- Hg4SeS3 (Pmn21): r²SCAN+rVV10 D_calc 7.68 g/cm³, ΔE vs. competing phases 42 meV per atom, crystal binding energy relative to isolated atoms 2.07 eV per atom
- ZrNiGe (Pnma): r2SCAN formation energy from the elements -0.8 eV per atom
- Ag4Ir3Re(SO4)8 (P-1): r2SCAN (remark: the magnetic order is undecided) max. atomic moment 1.04 μB, μ_0M_s 0.04 T, lowest energy among non-FM spin configurations, referenced to FM 0.0 meV per magnetic atom
- La28Pd11Ga (Cm): r2SCAN formation energy from the elements -0.5 eV per atom
- rhombohedral B4C: HSE06 calculated E_g 2.5 eV; vs experimental value: band gap = 2.09 eV (optical measurements)
- TaMo7 (Immm): r2SCAN magnetic moment 0.0 μ_B/atom
- CsLaP2S6 (P21/c): r2SCAN compression modulus 22 GPa
- CaGe4O9 (C2): HSE06 calculated direct band gap 5.18 eV, D_calc 4.63 g/cm³, ΔE vs. competing phases 23 meV per atom; vs experimental value: CaGe4O9 (hexagonal): density = 4.61 g/cm³